Calculated properties

cobalt(II) arsenate in Cmce
functional: r2SCAN+U
volume: 10.9 Å³ per atom